Calculations on Co$_{2}$MnSi(111)/CdBr$_{2}$(0001) [4H polytype] with r2SCAN+rVV10 yield a shortest film–substrate distance of 2.45 Å.
Calculations on Cu(111)/MgSiN$_{2}$(100) with r2SCAN+rVV10 yield a shortest film–substrate distance of 2.10 Å and an interface dipole (ID) of 1.05 eV.